Computed values

## (10-10)-oriented Ni5Mo surface in #189, 3.8 Å film
LDA results
density of states within about 0.2 eV of the Fermi level: 1.722 states/eV per atom

## (11-20)-oriented GaZnSr surface in #194, 9.1 Å film
HSE06 results
remark: doubtful
density of states within about 0.2 eV of the Fermi level: 0.713 states/eV per atom

## Bi4Rh in #125
PBEsol results
density of states within about 0.2 eV of the Fermi level: 0.536 states/eV per atom
shear modulus (Hill average): 19.14 GPa
Young's modulus (Hill average): 52.61 GPa
elastic constant C11: 128.8 GPa
elastic constant C12: 52.75 GPa
elastic constant C13: 49.93 GPa

## (100)-oriented Ga3Co7 surface in #12, 11.3 Å film
PBEsol results
remark: doubtful: the cells may differ in a second way, such as a distortion that only some of them made, so their differences needn't come from the stated change
density of states within about 0.2 eV of the Fermi level: 1.041 states/eV per atom
spin polarisation near the Fermi level: -50.43 %
largest spin moment on one atom: 1.536 μB